According to r²SCAN, Ag2W2O7 in C2/m has a silver 4d occupation number per atom of 9.9, an Ag 4d-band center vs. VBM (occupied states) of -1.32 eV, a tungsten 5d occupation number per atom of 3.1, a W 5d-band center vs. VBM (occupied states) of -5.18 eV, an oxygen 2p occupation number per atom of 4.8 and an O 2p-band center vs. VBM (occupied states) of -3.77 eV.